Simulation summary

Formula, Symmetry, System, Functional, Result
tetragonal lithium calcium germanate, I-42m, -, HSE06@PBE, calculated minimum direct band gap 6.189 eV
trigonal lithium zirconium nitride, P-3m1, +1.6% biaxial strain parallel to (0001), DFT-r2SCAN, V/N 10.4 Å^3/atom
cubic Rb4Br3F, Pm-3m, -, DFT-PBE, bulk elastic modulus 13 GPa
omega-phase titanium, -, P = 6 GPa, MEAM (force field), wavenumber of the lowest-lying optical phonon at the Brillouin zone centre (negative if imaginary) 65.38 cm-1